DFT results

r²SCAN+rVV10 run on hydroxylated α-Al2O3(0001), with 15.3 bridging OH per nm², band of the antisymmetric deformation of CH3 bonded to Si (mixed with the antisymmetric deformation of CH3 bonded to N; 4 modes per cell) at the reacting site after the step O-H* + SiMe2(NMe2)2 → O-SiMe2(NMe2)* + HNMe2, 1.4 nm² cell (remark: such values missed their lab check in r2SCAN+rVV10; the product may have lower forms) finished: harmonic vibrational frequency (intensity-weighted average) = 1469 cm⁻¹, harmonic wavenumber after deuteration (H → D) = 1060 cm⁻¹
r²SCAN+rVV10 run on hydroxylated α-cristobalite SiO2(101) (single silanols, 4.9 OH/nm²), band of the torsion of OH bonded to Si (one mode per cell) at the reacting site after the step O-H* + HfCl4 → O-HfCl3* + HCl, simulation cell of 1.6 nm² (remark: such values missed their lab check in r2SCAN+rVV10; the product may have lower forms) finished: ν̃_harm = 506 cm⁻¹, harmonic wavenumber after deuteration (H → D) = 368 cm⁻¹
RPBE at r²SCAN's lattice run on 4H-SiC, B_C–H_i complex, 4H polytype, charge 0, Cs symmetry, local vibrational mode: the highest of 2, mainly a stretch of B-H finished: ν_harm = 2492 cm⁻¹
r²SCAN+rVV10 run on hydroxylated (10-10) surface of wurtzite ZnO (3.0 terminal OH/nm², 3.0 bridging OH/nm², 3.0 H2O/nm²), band of the wag of OH2 bonded to Zn (mixed with the rock of OH2 bonded to Zn; 4 modes per cell), simulation cell of 1.3 nm² (remark: such values missed their lab check in r2SCAN+rVV10) finished: harmonic vibrational frequency (intensity-weighted average) = 1063 cm⁻¹, harmonic wavenumber after deuteration (H → D) = 778 cm⁻¹
PBEsol at r²SCAN's lattice run on ordered Hf0.5Zr0.5O2 (Pc), F_O–H_i complex, polar orthorhombic phase, Hf and Zr in alternate (001) planes, charge 0, at a 3-fold site of O, C1 symmetry, local vibrational mode: the highest of 3 finished: harmonic frequency calculated in the 96-atom host supercell with one k-point = 1513 cm⁻¹
r²SCAN run on zinc-blende Si0.5Ge0.5, B_Ge–H_i complex, an ordered alloy, charge 0, C3v symmetry, local vibrational mode: the 5th highest of 6, 2-fold degenerate, in a phonon gap (remark: its lab check passed, but had no case like this) finished: ν_harm = 282 cm⁻¹, harmonic vibrational frequency of the deuterated defect (H → D) = 274 cm⁻¹, harmonic local-mode frequency with boron-10 substituted for the defect's boron-11 atom = 284 cm⁻¹
RPBE at r²SCAN's lattice run on monoclinic HfO2, F_i–H_i complex, charge 0, C1 symmetry, local vibrational mode: the 2nd highest of 2, a bend or wag of H across its bond to O finished: ν_harm = 890 cm⁻¹
ωB97X-D3(BJ) run on gaseous CoF3, name: cobalt trifluoride finished: harmonic frequency ω_1 (of 6 modes, lowest first) = 156 cm⁻¹, harmonic frequency ω_2 (of 6 modes, lowest first) = 160 cm⁻¹, harmonic frequency ω_3 (of 6 modes, lowest first) = 162 cm⁻¹, harmonic frequency ω_4 (of 6 modes, lowest first) = 669 cm⁻¹, harmonic frequency ω_5 (of 6 modes, lowest first) = 741 cm⁻¹, harmonic frequency ω_6 (of 6 modes, lowest first) = 742 cm⁻¹
rev-vdW-DF2 run on β-Si3N4(0001) with 6.0 NH2 and 6.0 NH per nm², band of the antisymmetric N-H stretch of weakly hydrogen-bonded NH2 bonded to Si (3 modes per cell) at the reacting site before the step N-H* + HfCp(NMe2)3 → N-Hf(C5H5)(NMe2)2* + HNMe2, 1.5 nm² cell (remark: such values missed their lab check in r2SCAN+rVV10) finished: harmonic vibrational frequency (intensity-weighted average) = 3491 cm⁻¹
r²SCAN+rVV10 run on Si(001)-(2×1) slab with the remaining surface sites passivated by hydrogen, band of the antisymmetric deformation of SiH3 bonded to Ge (2 modes per cell) at the reacting site after the step SiH3Cl(g) → SiH3* + Cl* (at the two atoms of one dimer (bare Ge and bare Ge)), simulation cell of 2.4 nm² (remark: the product may have lower forms) finished: harmonic vibrational frequency (intensity-weighted average) = 938 cm⁻¹, harmonic wavenumber after deuteration (H → D) = 673 cm⁻¹
ωB97X-D3(BJ) run on gaseous TiO(OH)⁺, singlet, cation of: hydroxooxotitanium finished: harmonic frequency ω_1 (of 6 modes, lowest first) = 283 cm⁻¹, harmonic frequency ω_2 (of 6 modes, lowest first) = 598 cm⁻¹, harmonic frequency ω_3 (of 6 modes, lowest first) = 625 cm⁻¹, harmonic frequency ω_4 (of 6 modes, lowest first) = 879 cm⁻¹, harmonic frequency ω_5 (of 6 modes, lowest first) = 1188 cm⁻¹, harmonic frequency ω_6 (of 6 modes, lowest first) = 3824 cm⁻¹
ωB97X-D3(BJ) run on gaseous ZnHCl⁺, doublet, cation of: chlorohydridozinc finished: harmonic frequency ω_1 (of 4 modes, lowest first) = 253 cm⁻¹, harmonic frequency ω_2 (of 4 modes, lowest first) = 284 cm⁻¹, harmonic frequency ω_3 (of 4 modes, lowest first) = 318 cm⁻¹, harmonic frequency ω_4 (of 4 modes, lowest first) = 2056 cm⁻¹
ωB97X-D3(BJ) run on gaseous MoH3, name: molybdenum trihydride finished: harmonic frequency ω_1 (of 6 modes, lowest first) = 420 cm⁻¹, harmonic frequency ω_2 (of 6 modes, lowest first) = 612 cm⁻¹, harmonic frequency ω_3 (of 6 modes, lowest first) = 613 cm⁻¹, harmonic frequency ω_4 (of 6 modes, lowest first) = 1886 cm⁻¹, harmonic frequency ω_5 (of 6 modes, lowest first) = 1886 cm⁻¹, harmonic frequency ω_6 (of 6 modes, lowest first) = 1935 cm⁻¹
PBEsol run on slab of Ge(001) with an otherwise unterminated 2×1 surface, band of the Ge-H stretch of GeH bonded to three Ge (one mode per cell) at the reacting site before the step I* + H* → HI(g) (at facing atoms of two dimer rows (Ge-I and Ge-H)), simulation cell of 2.6 nm² finished: ν̃_harm = 2011 cm⁻¹
ωB97X-D3(BJ) run on gaseous PtBr2, name: platinum dibromide finished: harmonic frequency ω_1 (of 4 modes, lowest first) = 46 cm⁻¹, harmonic frequency ω_2 (of 4 modes, lowest first) = 46 cm⁻¹, harmonic frequency ω_3 (of 4 modes, lowest first) = 259 cm⁻¹, harmonic frequency ω_4 (of 4 modes, lowest first) = 317 cm⁻¹
HSE06 run on 2H-WSe2, N_Se–Nb_W complex, 2H polytype, at the measured lattice, charge 0, Cs symmetry, local vibrational mode: the 3rd highest of 3 finished: ν_harm = 553 cm⁻¹